Simulation summary

Task: estimate the r2SCAN with HSE06 band edges result for a Tm vacancy (V_Tm) in UTm6O12 (R-3) (growth conditions most conducive to defect formation).
Answer: formation energy at the VBM for charge state +3 2.92 eV, formation energy at the VBM for charge state +1 4.23 eV, formation energy at the VBM for charge state 0 5.69 eV, formation energy at the VBM for charge state -2 8.75 eV and formation energy at the VBM for charge state -3 10.75 eV

Task: estimate the HSE06 hybrid DFT result for RhBiS(210) surface (P2_13) (terminated by Rh over Bi2S2, from the bulk band edges).
Answer: IP 5.02 eV

Task: estimate the r2SCAN meta-GGA result for TaZrSr2O6(11-1) surface (C2/m) (terminated by Sr2O2 over O).
Answer: work function φ 2.60 eV

Q: What does r2SCAN with HSE06 band edges give for a Bi vacancy (Vac_Bi) in VBiCa2O6 (Cmc2_1) (growth conditions most conducive to defect formation)?
A: The formation energy at the VBM for charge state +3 is 3.76 eV, the formation energy at the VBM for charge state +2 is 3.37 eV, the formation energy at the VBM for charge state +1 is 3.76 eV, the formation energy at the VBM for charge state 0 is 4.76 eV, the formation energy at the VBM for charge state -2 is 7.33 eV and the formation energy at the VBM for charge state -3 is 9.62 eV.